Q: What does PBE give for the (1 1 0) surface of ScZrCu2 in P4/mmm (d_slab = 9.0 Å) (remark: doubtful: it includes the strain energy of another functional's geometry)?
A: The surface energy is 1.35 J/m2.